DFT results

CoSbF6 in P-1 / r2SCAN+U+rVV10 / enthalpy of formation -2.4 eV atom⁻¹
CuMgNi2O4 in I4/mcm / hybrid DFT (HSE06) / enthalpy of formation -1.6 eV atom⁻¹
BaHf(BO3)2 in R-3c / PBE0 / calculated lowest direct bandgap 7.47 eV / calculated band gap with SOC 7.46 eV / crystallographic density D_x 5.49 g/cc / decomposition energy ΔE_d (compound minus competing phases) -36 meV/atom
bismuth oxide Bi2O3 in Pnma / DFT (r2SCAN) / crystallographic density D_x 10.10 g/cc / decomposition energy ΔE_d (compound minus competing phases) 110 meV/atom / cohesive energy per atom 3.79 eV atom⁻¹ [observed: Bi2O3 (P21/c): cohesive energy 1735.6 kJ/mol (298 K, standard enthalpy of atomisation); Bi2O3 (α (bismite), P21/c): density 9.371 g/cm³ (298 K, X-ray density)]
copper aluminum phosphide Cu3AlP2 in Pmm2 / PET-MAD, harmonic, on a structure that the potential relaxed and DFT didn't / frequency of the softest zone-centre optic mode with a machine-learning interatomic potential (negative when imaginary) 14 1/cm / highest Γ-point phonon frequency without LO-TO splitting (machine-learning potential) 496 1/cm / minimum phonon frequency over cell-doubling q-points with a machine-learned interatomic potential (negative values denote imaginary frequencies) 7 1/cm / wavenumber of the largest imaginary mode from a machine-learned force field (written as negative, 0 if absent) 0 1/cm / phonon ω_max (MLIP) 496 1/cm / mean phonon frequency ⟨ω⟩ (MLIP) 219 1/cm
intermetallic NiPt2Cd in P4/mmm, double counting: fixed, kelvin: 600 / PBEsol+DMFT at 600 K with a fixed double counting, paramagnetic / band gap of the paramagnetic state from DMFT 0.0 eV / DMFT mass renormalization 1.90 / linear specific-heat coefficient γ (DMFT, per f.u.) 24.5 mJ/(mol K²) / maximum single-axis long-lived local moment of the paramagnetic phase from DMFT 0.50 μ_B / maximum root-mean-square z component of the instantaneous local moment in DMFT 1.04 μ_B
Bi4B18SeS17 in P-3m1 / r2SCAN+rVV10 / volume per atom 17 Å^3/atom
zinc platinum oxide ZnPt3O4 in Cmmm, (110) facet / DFT (r2SCAN) / surface formation energy 1.5 J m⁻²